Computed values

[DFT (r2SCAN)] ZrO2 (P42/nmc), tetragonal structure, in tension along [100], other stresses relaxed: Zr-O bond length (most elongated bond of this type) under a tensile strain of 0% = 2.399 Å, Zr-O bond length (most elongated bond of this type) under a tensile strain of 1% = 2.415 Å